Formula, Space group, System, Method, Remark, Result
Ga8Ni3CoBa4, Cm, -, r²SCAN, -, ρ 6.374 g/cc; nearest-neighbor distance averaged over all atoms 2.640 angstrom; unit cell dimension a 8.172 angstrom; b 14.18 angstrom; c lattice constant 6.372 angstrom; β (conventional cell) 108.7 °
Sn2Ge3Se4Te, Cm, "(010) surface, 8.2 Å film", LDA, doubtful: it includes the strain energy of another functional's geometry, surface energy γ 0.4 J m⁻²
Cd2TaNbO7, Cm, -, GGA-PBEsol, -, volume per atom 15 Å3/atom
Sr2GeTe4, Ama2, "I_Te center (site 3 of 3), 1 in 16", r²SCAN, -, unit cell dimension a 11.36 angstrom; b 11.36 angstrom; c lattice constant 7.990 angstrom; average nearest-neighbor distance at the doped site 2.965 angstrom; atomic volume change ΔΩ/Ω0 1.137 %